tetragonal CdF₂ (cadmium fluoride) [#139], oxygen substituting for fluorine, 4.17% O doping, -1.2% biaxial strain in the (001) plane
functional: PBEsol
a: 3.761 Å
lattice parameter c: 5.447 Å
mean dopant–neighbour distance over the 4 closest atoms: 2.296 Å
relative change in volume per atom: 0.211 %

BeSiCO [Pmm2], N substituting for C, 1 in 8
functional: PBEsol
a: 2.980 Å
cell parameter along the b axis: 2.995 Å
lattice parameter c: 3.968 Å
mean dopant–neighbour distance over the 4 closest atoms: 1.759 Å
relative change in volume per atom: -0.654 %